Simulation summary

initially bare amorphous HfO2, then modified (O replaced by 2 F: 7.5 per nm²), recoil ejection of HfF from the surface, kick along the outward normal to the group HfF as a whole, which has 1 Hf-O and 5 Hf-F bonds to the surface and whose Hf lies 2.21 Å below the highest atom, 1.19 nm² cell at 0 K | r2SCAN meta-GGA (remark: not checked against measurements; a learned potential made the glass) | energy to remove a neutral HfF fragment to infinity without any relaxation 21.86 eV
Si(110) with an on-top H monolayer (one per top Si) plus an additional 0.8 HCl per nm², recoil ejection of Cl from the surface, kick along the outward normal to the Cl atom, which has 1 Cl-Si bond to the surface and lies 0.85 Å below the highest atom, 1.25 nm² cell at 0 K | PBEsol on r²SCAN geometries (remark: the same calculation in r2SCAN missed its lab check on differences between elements' cohesive energies) | unrelaxed binding energy of Cl (cost of removal as a neutral atom, all atoms fixed) 4.41 eV